Calculations on rhombohedral elemental antimony in No. 166 with PBEsol+D3(BJ) (remark: doubtful) yield a mean density of states in a window of roughly ±0.2 eV centred on EF of 0.135 states/eV per atom.